Calculated properties

At the r2SCAN+rVV10 level, TaW7Se16 (P-6m2) shows a volume of 20.8 Å3/atom.
According to r2SCAN meta-GGA, the (111) surface of BaPdAs2 (Cmcm) has a specific surface energy of 0.68 J m⁻².
At the r2SCAN meta-GGA level, Co2Ir (No. 194) shows a theoretical density of 13.99 g/cm3, an energy above the convex hull of competing phases of 41 meV/atom, a cohesion energy of 5.48 eV atom⁻¹ and a Fermi-level density of states of 0.79 per eV per atom.
At the HSE06 hybrid DFT level, NaPO3 (P-1) shows a calculated direct band gap of 7.18 eV.
At the phonons alone in r2SCAN, at 300 K level, ZrNbN (No. 129) shows an electron λ_mfp (300 K, r2SCAN) of 5.8 nm.
According to r2SCAN meta-GGA, B2 VTc has a ΔHf of -0.45 eV atom⁻¹.
At the r2SCAN meta-GGA level, W15Mo16Bi (No. 216) shows a theoretical density of 14.62 g/cm3, an energy above the convex hull of competing phases of 95 meV/atom, a cohesion energy of 6.53 eV atom⁻¹ and a Fermi-level density of states of 0.38 per eV per atom.
At the r2SCAN meta-GGA level, Ce3GeO8 (I-42m) shows a theoretical density of 6.58 g/cm3, an energy above the convex hull of competing phases of 54 meV/atom and a cohesion energy of 6.40 eV atom⁻¹.